Calculated properties

r2SCAN meta-GGA predicts that PdAgO2 [Pmmm] has a longest Pd bond length in the first coordination shell of 2.007 Å.

r2SCAN meta-GGA gives Ti3NiPd2Ge3 [Amm2] a longest Pd bond length in the first coordination shell of 3.034 Å.

r2SCAN meta-GGA predicts that CaPd2AsP3 [Imm2] has a longest Pd bond length in the first coordination shell of 2.745 Å.